Computed values

Within LDA, a neutral In antisite on the Ga site (InGa) (site 3 of 3) in ordered In$_{0.5}$Ga$_{0.5}$Sb in P3m1 (36 atoms per supercell) is found to have an average outward displacement of the defect's nearest neighbors of 0.129 Å and a maximum host-atom displacement Δr$_{max}$ of 0.153 Å.